Simulation summary

| compound | system | functional | remark | result |
|---|---|---|---|---|
| V_Si near the SiO2/Si0.75Ge0.25(110) interface (Si0.75Ge0.25 pseudomorphic to Si) | z = 6.5 Å into Si0.75Ge0.25, with z = 0 at interface 2, site surrounded by 2 Ge and 2 Si nearest neighbours | HSE | one site in one model; the defect moves or rebonds away from this site; this method missed its lab check | isotropic Ge-73 hyperfine coupling of the atom with the most spin (charge state -3) -309.9 MHz |
| Cl-decorated Ge dangling-bond defect (two Ge-Ge back bonds, one Ge-O back bond) close to the Ge(001)-Al2O3 interface | bottom interface Ge(001)/Al2O3, no. 2, 0.2 Å on the Ge side | HSE | one site in one model; this method missed its lab check | isotropic Ge-73 hyperfine coupling of the atom with the most spin (charge state -1) -513.5 MHz |
| 2 F added to a regular Si-Si bond near the interface of SiO2 on Si-strained Si0.5Ge0.5(001) | z = 1.6 Å into Si0.5Ge0.5, with z = 0 at interface 1 | HSE | one site in one model; this method missed its lab check | isotropic Ge-73 hyperfine coupling of the atom with the most spin (charge state +1) -112.8 MHz |